DFT results

At the DFT (PBEsol) level, a neutral Vac_Cu center in stannite SnCdCu2S4 (32-atom cell) shows a computed gap between filled and empty levels of 0.000 eV and a computed widest gap near the Fermi level of 0.223 eV. Measurements on undoped SnCdCu2S4 (stannite, I-42m) find a band gap of 1.24 eV (300 K, direct, average or recommended value). At the DFT (PBE) level, a C_Ge center (next to 4 Ge) in Si5Ge4Sn (Imm2) (1 in 20) shows a computed gap between filled and empty levels of 0.097 eV. At the HSEsol level, SnGe7 (P3m1) (remark: doubtful: the step to a band edge, which was taken from another method's bands, may not hold here) shows a computed gap between filled and empty levels of 0.000 eV. According to DFT (PBE), a Ge_Ga center in Ga3AlSb4 (P-43m) (1 in 12) has a computed gap between filled and empty levels of 0.000 eV. At the DFT (PBEsol) level, a Fe_Ti center (site 2 of 2) in Ti2SrBaO6 (R3m) (1 in 8) shows a computed gap between filled and empty levels of 0.000 eV. According to DFT (PBEsol), a Zn_Ag center in AgSbO3 (Fd-3m) (1 in 8) has a computed gap between filled and empty levels of 0.000 eV. According to LAK, a neutral Pt vacancy (next to 4 Ge and 4 Ti) in Ti2Pt2SiGe (P-4m2) (24-atom cell) has a computed gap between filled and empty levels of 0.125 eV. At the HSE06@PBE level, a neutral N_i center in Al2GaInN4 (P-42m) (32-atom cell) shows a computed gap between filled and empty levels of 2.069 eV, a net spin moment of the cell of 1 μB and a largest spin moment on one atom of 0.165 μB. At the DFT (PBEsol) level, a Si_Sb center in Ga2AsSb (P3m1) (1 in 9) shows a computed gap between filled and empty levels of 0.000 eV. At the PBE+D3(BJ) level, a neutral Te_Sb center in Sb2Se2Te (R-3m) (under +1% of biaxial strain in the (0001) plane (on the ordered crystal's own axes), 35-atom cell) shows a computed gap between filled and empty levels of 0.000 eV. According to RPBE, HgZnSSe (P3m1) has a computed gap between filled and empty levels of 0.043 eV. At the DFT (PBE) level, O substituting for N (next to 3 Sc and 3 Y) in Y3Sc4N7 (C2/m) (7.14% O) shows a computed gap between filled and empty levels of 0.000 eV.